Crystal & Symmetry & Case & Functional & Result \\
\hline
corundum (Al2O3) & - & N–Cu defect pair (N(O)–Cu(i)), charge +3, spin 3/2, about C1 symmetry, nucleus: O with 4 Al at 1.90 to 2.13 Å and 1 Cu at 1.92 Å, 2.74 Å from the atom with the most spin, mean of 2 alike & PBEsol on HSE06 geometries & ¹⁷O isotropic hyperfine coupling constant -11.1 MHz; ¹⁷O anisotropic hfi parameter (A∥ − a)/2 -9.33 MHz; site spin magnetisation (Voronoi-cell integration) 0.160 electrons \\
HfZrO4 & Pc & Ta on Hf's site next to interstitial H, polar orthorhombic phase, Hf and Zr in alternate (001) planes, charge -1, spin 1/2, about C1 symmetry, nucleus: O with 1 Hf at 2.09 Å, 1 H at 2.10 Å, 2 Zr at 2.10 to 2.43 Å and 1 Ta at 2.20 Å, 2.2 Å from the atom with the most spin & DD-PBE0 on HSE06 geometries & ¹⁷O isotropic hyperfine coupling constant 0.14 MHz; ¹⁷O anisotropic hfi parameter (A∥ − a)/2 -4.12 MHz; ¹⁷O quadrupole coupling constant -1.54 MHz; site spin magnetisation (Voronoi-cell integration) 0.039 electrons \\